DFT results

crystal	space group	method	average distance d_avg from La to the 6 nearest atoms [Å]	average distance d_avg from Y to the 6 nearest atoms [Å]
monoclinic Cu₂YLaO₄	P2/m	r²SCAN	2.426	2.303